{"compound": "Mo3Te2S4", "space_group": "P3m1", "system": "electrons", "method": "r2SCAN + SOC", "remark": "The undoped crystal's own electrons and holes change the coefficient by 10 μV/K or more up to 10²⁰ per cm³ at 300 K, up to 10²⁰ at 600 K and up to 10²¹ at 900 K, and the second set's often at heavier doping and lower temperature too. Those values, of which some even have their sign reversed, hang on the overlap, and on giving electrons and holes the same relaxation time. r2SCAN can close a real gap. HSE06 gives these bands no gap", "(S²σ/τ)_max at room temperature [×10¹⁰ W/(m K² s)]": 3.1, "(S²σ/τ)_max at T = 600 K [×10¹⁰ W/(m K² s)]": 6.5, "(S²σ/τ)_max at T = 900 K [×10¹⁰ W/(m K² s)]": 9.3}
{"compound": "Sr2Al6O11", "space_group": "Pnnm", "system": "electrons", "method": "r2SCAN + SOC", "(S²σ/τ)_max at room temperature [×10¹⁰ W/(m K² s)]": 2.8, "(S²σ/τ)_max at T = 600 K [×10¹⁰ W/(m K² s)]": 7.4, "(S²σ/τ)_max at T = 900 K [×10¹⁰ W/(m K² s)]": 12}
{"compound": "SnAlSe", "space_group": "No. 166", "system": "holes", "method": "r2SCAN + SOC", "remark": "The undoped crystal's own electrons and holes change the coefficient by 10 μV/K or more up to 10²⁰ per cm³ at 300 K, up to 10²⁰ at 600 K and up to 10²¹ at 900 K, and the second set's often at heavier doping and lower temperature too. Those values, of which some even have their sign reversed, hang on the overlap, and on giving electrons and holes the same relaxation time. r2SCAN can close a real gap. HSE06 gives these bands no gap", "(S²σ/τ)_max at room temperature [×10¹⁰ W/(m K² s)]": 0.23, "(S²σ/τ)_max at T = 600 K [×10¹⁰ W/(m K² s)]": 0.86}
{"compound": "half-Heusler IrTiSb", "system": "electrons", "method": "HSE06 + SOC", "(S²σ/τ)_max at room temperature [×10¹⁰ W/(m K² s)]": 32, "(S²σ/τ)_max at T = 600 K [×10¹⁰ W/(m K² s)]": 68, "(S²σ/τ)_max at T = 900 K [×10¹⁰ W/(m K² s)]": 89}
{"compound": "YZnGe", "space_group": "P63/mmc", "system": "electrons", "method": "r2SCAN + SOC", "remark": "The undoped crystal's own electrons and holes change the coefficient by 10 μV/K or more up to 10²¹ per cm³ at 300 K, up to 10²¹ at 600 K and up to 10²¹ at 900 K, and the second set's often at heavier doping and lower temperature too. Those values hang on the overlap, and on giving electrons and holes the same relaxation time. r2SCAN can close a real gap. HSE06 gives these bands no gap", "(S²σ/τ)_max at T = 600 K [×10¹⁰ W/(m K² s)]": 3.1}
{"compound": "VAgBaS4", "space_group": "No. 11", "system": "holes", "method": "r2SCAN + SOC", "remark": "The undoped crystal's own electrons and holes change the coefficient by 10 μV/K or more up to 10¹⁸ per cm³ at 900 K, and the second set's often at heavier doping and lower temperature too. Those values hang on the gap, and on giving electrons and holes the same relaxation time. r2SCAN usually makes a gap too narrow. HSE06 gives these bands a gap of 1.83 eV", "(S²σ/τ)_max at T = 600 K [×10¹⁰ W/(m K² s)]": 27, "(S²σ/τ)_max at T = 900 K [×10¹⁰ W/(m K² s)]": 34}
{"compound": "tsumoite (BiTe)", "system": "electrons", "method": "HSE06 + SOC", "(S²σ/τ)_max at room temperature [×10¹⁰ W/(m K² s)]": 7.8, "(S²σ/τ)_max at T = 600 K [×10¹⁰ W/(m K² s)]": 19}
{"compound": "V2Mg2O7", "space_group": "No. 15", "system": "holes", "method": "r2SCAN + SOC", "remark": "The holes are so heavy that they may hop rather than move in bands, which the calculation assumes", "(S²σ/τ)_max at T = 600 K [×10¹⁰ W/(m K² s)]": 11, "(S²σ/τ)_max at T = 900 K [×10¹⁰ W/(m K² s)]": 12}
{"compound": "ZnS", "space_group": "No. 156", "system": "electrons", "method": "HSE06 + SOC", "(S²σ/τ)_max at room temperature [×10¹⁰ W/(m K² s)]": 1.8, "(S²σ/τ)_max at T = 600 K [×10¹⁰ W/(m K² s)]": 4.7, "(S²σ/τ)_max at T = 900 K [×10¹⁰ W/(m K² s)]": 8.1}
{"compound": "MoW2Te4Se2", "space_group": "No. 156", "system": "electrons", "method": "r2SCAN + SOC", "remark": "The undoped crystal's own electrons and holes change the coefficient by 10 μV/K or more up to 10¹⁸ per cm³ at 300 K, up to 10¹⁹ at 600 K and up to 10²⁰ at 900 K, and the second set's often at heavier doping and lower temperature too. Those values hang on the gap, and on giving electrons and holes the same relaxation time. r2SCAN usually makes a gap too narrow. HSE06 gives these bands a gap of 0.38 eV", "highest power factor normalised by the relaxation time at 900 K with a Seebeck coefficient of magnitude no less than 100 microvolts per K [×10¹⁰ W/(m K² s)]": 13}
{"compound": "Ba(IO3)2", "space_group": "C2/c", "system": "holes", "method": "HSE06 + SOC", "(S²σ/τ)_max at room temperature [×10¹⁰ W/(m K² s)]": 12, "(S²σ/τ)_max at T = 600 K [×10¹⁰ W/(m K² s)]": 24, "(S²σ/τ)_max at T = 900 K [×10¹⁰ W/(m K² s)]": 28}
{"compound": "CdHg4S5", "space_group": "No. 156", "system": "holes", "method": "r2SCAN + SOC", "remark": "The undoped crystal's own electrons and holes change the coefficient by 10 μV/K or more up to 10¹⁹ per cm³ at 300 K, up to 10²⁰ at 600 K and up to 10²⁰ at 900 K, and the second set's often at heavier doping and lower temperature too. Those values, of which some even have their sign reversed, hang on the gap, and on giving electrons and holes the same relaxation time. r2SCAN usually makes a gap too narrow", "(S²σ/τ)_max at room temperature [×10¹⁰ W/(m K² s)]": 4.2, "(S²σ/τ)_max at T = 600 K [×10¹⁰ W/(m K² s)]": 15, "(S²σ/τ)_max at T = 900 K [×10¹⁰ W/(m K² s)]": 29}